Simulation summary

Compound & Space group & Case & Method & Remark & Result \\
\hline
the aqueous cleavage of the Si-O bond of Si(OH)3-OH by water (helped by H2SO4) & - & 3 further explicit waters, etchant at 1 mol/L, its parts already together, associative path & PBE0-D3(BJ)/SMD//B3LYP-D4 & this method missed its lab check; the change with temperature is unreliable & base-10 logarithm of the per-bond Eyring rate in s⁻¹ at 80 °C and a pre-associated etchant concentration of 1 mol L⁻¹ 1.6; base-10 logarithm of the per-bond Eyring rate in s⁻¹ at 160 °C and a pre-associated etchant concentration of 1 mol L⁻¹ 1.9 \\
β-Ga$_{2}$O$_{3}$ & - & Ga-site B, 4i lattice site, nearest-neighbour shell of 4 O atoms, mean separation 1.85 Å & HSE06 hybrid DFT & - & Franck–Condon shift for electron capture at charge +1 1.33 eV; mean phonon energy ħω for electron capture at q = +1 61 meV; Huang–Rhys factor (lower bound) for electron capture in the +1 charge state 21.9; classical electron capture barrier ΔE$_{b}$ (initial charge +1) 0.76 eV; peak emission energy E$_{em}$ for electron capture at charge +1 (if radiative) 2.01 eV \\
freestanding anatase (I41/amd) TiO$_{2}$ (101) slab with 6 cation layers & - & 2×1 cell, bare, 1 Zn on Ti sites and 1 O vacancy per 39 Å² cell, dopants in the outermost cation layer & one-shot HSE06 on r2SCAN+rVV10 orbitals and geometries & not checked against measurements & solution energy (taking up wurtzite ZnO and giving off rutile TiO2) 0.755 eV per Zn \\
the reaction HCO* → CO* + H* on Al/Cu-terminated θ-CuAl2(101) & - & - & optB88-vdW//rev-vdW-DF2 & the same calculation in rev-vdW-DF2 missed its lab check; the surface itself rearranges & E$_{a}$ from the adsorbed reactant 1.19 eV \\
amorphous InGaZnO4 (cooled at 270 K/ps) & - & O atom (bonded to 1 In and 2 Ga; 3.29 Å from the defect) at an O vacancy (charge +2; the missing O was bonded to 1 In, 1 Ga and 1 Zn; nearest metals Zn at 1.9 Å, In at 2.2 Å, Zn at 2.5 Å, Ga at 3.1 Å and Zn at 3.4 Å) & r2SCAN meta-GGA & not checked against measurements; a learned potential made the glass; includes a lasting rearrangement of the glass; without the cell's charged background, about 0.2 eV higher per unit of positive charge; with the core hole its sign may differ & initial-state chemical shift of the O 1s binding energy from its mean in the defect-free film 0.36 eV; initial-state chemical shift of the O 1s XPS binding energy from the same atom's defect-free value 0.37 eV \\
bare monoclinic HfO2(-111) & - & C atom (in C6H4N3; bonded to H and 2 C; one of 4 alike) of reacted benzotriazole (split into C6H4N3 (on Hf) and H (on O)), coverage 0.76 per nm² & HSE06 ΔSCF on r2SCAN+rVV10 geometries & not checked against measurements; other products may be lower & core-level C 1s binding-energy shift (relative to C bonded to H and 2 C in gaseous benzotriazole, a mean over 4 such atoms) -0.84 eV \\
first intermediate of Al–P bond scission in AlCl2(H2O)-PH2 (AlP cluster model) by HCl in water & - & 3 further explicit waters, etchant at 1 mol/L, its parts already together, a path on which the metal first binds the new group; at this point: with the bond whole and no new group other than water on the metal & B3LYP-D4/C-PCM & - & aluminum–phosphorus separation along the bond to the leaving group 2.549 Å \\
reaction tmeda* → CH3N(CH2)CH2CH2N(CH3)CH3* + H* on Al-terminated NiAl(100) & - & tmeda: tetramethylethylenediamine & harmonic transition-state theory on RPBE//rev-vdW-DF2 & - & log₁₀ of the forward rate constant k$_{f}$ (s⁻¹) at 200 °C 0.7; log₁₀ of the forward rate constant k$_{f}$ (s⁻¹) at 300 °C 2.8; log₁₀ of the forward rate constant k$_{f}$ (s⁻¹) at 400 °C 4.4; common logarithm of the rate constant of the back reaction in s⁻¹ per site, at 300 °C and unit coverages -3.1; base-10 logarithm of the reactive sticking coefficient at 300 °C -15.9 \\
a parallel bilayer of CdCl2 on SnSe2 in AbC AbC stacking & - & sites lettered from the bottom, anions in capitals, strained to a common lattice & DFT-LDA & not checked against measurements & absolute VBM position (referenced to the vacuum above) -5.991 eV; E$_{CBM}$ w.r.t. the vacuum above the top surface -5.288 eV \\
hydroxylated (001) surface of anatase TiO$_{2}$ with 4.7 terminal OH groups per nm² & - & N atom (bonded to H, N and C) of intact adsorbed benzotriazole, surface coverage 0.78 nm⁻² & r2SCAN on r2SCAN+rVV10 geometries & the real surface's full reconstruction is left out & ground-state QTAIM charge of N -0.88 e; Q$_{Bader}$ of N (final state, incl. core-hole charge) -0.97 e; adsorbate's uptake of Bader electrons in response to core ionisation (overstates the charge transfer) 0.13 \\
Ru(acac)2(CO)$_{2}$(ads) → Ru(CH$_{3}$C(O)CHC(CH$_{2}$)O)(acac)(CO)$_{2}$(ads) + H(ads) on Si-precovered Ru(10$\bar{1}$5) (5.9 Si/nm²) & - & 1.69 nm² cell, acac: acetylacetonate & harmonic transition-state theory on r2SCAN+rVV10//rev-vdW-DF2 & the same calculation in rev-vdW-DF2 missed its lab check on clean surfaces' barriers; may be too fast, as any rise to the separated fragments isn't counted & log₁₀ of the forward rate constant k$_{f}$ (s⁻¹) at 200 °C 9.1; log₁₀ of the forward rate constant k$_{f}$ (s⁻¹) at 300 °C 9.6; log₁₀ of the forward rate constant k$_{f}$ (s⁻¹) at 400 °C 9.9; base-10 logarithm of the reactive sticking coefficient at 300 °C 0.0 \\
wurtzite ZnO with Na on 16.7% of the cation sites and Y on 16.7% of the cation sites & - & stress-free, one quasi-random Zn32Na8Y8O48 cell, uniform polarization reversal through the layered hexagonal structure & r2SCAN+rVV10 & - & average displacement of the anions with respect to the cations 1.014 Å; effective anion charge averaged over the switching path -2.02 e \\
formation of IrH$_{2}$(CH$_{3}$)(PF$_{3}$)$_{3}$ from IrH(PF$_{3}$)$_{3}$ and CH$_{4}$ by gas-phase oxidative addition & - & - & PW6B95-D3(BJ)//ωB97X-D3(BJ) & the same calculation in ωB97M-V missed its lab check on transition metals' reaction enthalpies & ΔH$_{r}$(T = 298 K) -12.5 kJ mol⁻¹ \\
dissociation of adsorbed SiH$_{3}$Cl into adsorbed SiH$_{2}$Cl and adsorbed H on the Si-terminated (011) surface of MnP-type RhSi (b < a < c setting) precovered with 15.2 F per nm² & - & A = 1.58 nm² & RPBE//rev-vdW-DF2 & the surface itself rearranges; the layer rearranges into a lower form than its reference; an adsorbed state may be short-lived; the layer has a lower arrangement that the search missed; counts from the reactant's rearranged layer; the top may be too high, as its layer is in a higher form than the reactant's; may include a further rebuilding of the surface; the layer is metastable; a lower path, on which other bonds change too, may exist; only an estimate, as no saddle converged; a reactant or product has no intact minimum; the reactant is unbound in this method, so this means little & E$_{a}$ from the adsorbed reactant 3.18 eV \\
Ti2CN & I41/amd & Au on Ti's site, an ordered alloy & RPBE on r2SCAN geometries & not checked against measurements & defect formation energy of dissolved Au, chemical potentials fixed by bulk Au and bulk Ti 7.73 eV \\
amorphous SiO2 on amorphous InGaZnO4 (model 2) & - & Si atom (bonded to 3 O at 1.59 Å and 1 F at 1.64 Å; bonded to the added F; 1.7 Å into the amorphous SiO2 from the interface) at an O vacancy with added F (charge +1; 0.5 Å into the amorphous SiO2 from the interface) in a stack & PBEsol ΔSCF on HSE06 geometries & atoms' shifts narrowly missed their lab check; one small model of the interface; includes a wider rearrangement of the stack; the frozen core made Si's shifts 12% too large in test molecules & Si 2p core-level shift with respect to the mean binding energy in the interior of a-SiO$_{2}$ without the defect 1.05 eV; Si 2p ΔBE (initial-state part, ref. mean BE inside a-SiO$_{2}$ without the defect) 1.09 eV; Si 2p CLS, screening part (ref. mean line inside defect-free a-SiO$_{2}$) -0.04 eV \\
amorphous Ga-Zn oxide (Ga:Zn = 2:1) & - & O atom (bonded to 2 Ga and 1 Zn at 1.82 to 2.12 Å), defect-free, quenched sample 5 & HSE06 on r2SCAN geometries & such values missed their lab check; a learned potential made the glass; the sign means little, as η is near 1 & C_Q (e²qQ/h) of ¹⁷O 4.90 MHz \\
diamond-cubic Ge & Fd-3m & As on Ge's site next to interstitial F, at the measured lattice, charge 0, C3v symmetry, local vibrational mode: the only one, mainly a stretch of Ge-F & r2SCAN meta-GGA & the cell may be too small & mode kinetic energy fraction on the defect F 0.81; squared amplitude of the normalized mass-weighted eigenvector on a Ge atom 2.02 Å from the defect F 0.04; vibration angle of the defect's F atom from a ⟨111⟩ direction 0 ° \\
the reaction Al(CH3)* + H* → Al* + CH4* on Pt(111) & - & - & optB88-vdW//rev-vdW-DF2 & this method puts whole depositions too far uphill & reaction energy for separately adsorbed reactants and products 0.61 eV \\
the reaction Ir(CH2CHCH)(CO)3* → Ir(CO)3* + CH2CHCH* on Ir(100) & - & - & r2SCAN+rVV10//rev-vdW-DF2 & this method puts whole depositions too far uphill & reaction energy for separately adsorbed reactants and products -0.52 eV \\
reaction 2 Ta(CH3)3Cl2(g) + 13/4 [AlH(CH3)2]2(g) → Ta2Al(s) + 3/2 Al(CH3)3(g) + 4 Al(CH3)2Cl(g) + 13/2 CH4(g) & - & - & optB88-vdW//rev-vdW-DF2 & this method missed its lab check, putting depositions too far uphill & electronic reaction energy ΔE$_{r}$ -4.84 eV; thermodynamic driving force as ΔG of reaction at 200 °C, each gas at 1 bar -8.68 eV; thermodynamic driving force as ΔG of reaction at 300 °C, each gas at 1 bar -9.53 eV; thermodynamic driving force as ΔG of reaction at 400 °C, each gas at 1 bar -10.36 eV \\
unsupported (010) nanosheet comprising 6 cationic layers of orthorhombic Pca21-Hf$_{0.5}$Zr$_{0.5}$O$_{2}$ & - & [001] polar axis, layer-by-layer Hf/Zr ordering, peroxide-type O adsorption on both faces (2 added O per face per 27 Å²) & r2SCAN+rVV10 & the same calculation in HSE06 missed its lab check; the k-mesh can miss a band edge & ionization energy from the bulk VBM at the surface with the higher vacuum level 9.36 eV; bulk-referenced ionization potential on the side with the lower vacuum level 8.20 eV \\
unpassivated Ta(110) surface & - & reaction AlMe2* → AlMe* + Me* (further dissociation; following AlMe3 → AlMe2* + Me*; the grafted Al is bonded to four Ta of the surface), surface supercell of 1.23 nm² & RPBE//r2SCAN+rVV10 & not checked against measurements; the initial surface has a lower form & net energy change on reaction, ΔE -0.12 eV; reaction energy to the product, at the best site found -0.50 eV \\
h-BN & - & vacancy on the B sublattice, spin magnetic moments of 1 and 0 μB in charge states -2 and -3, respectively, metastable in charge state -3 & HISS & an unsure charge correction; this method missed its lab check & (-3/-2) defect level above the top of the valence band 5.37 eV; (-3/-2) defect level below the bottom of the conduction band 0.89 eV \\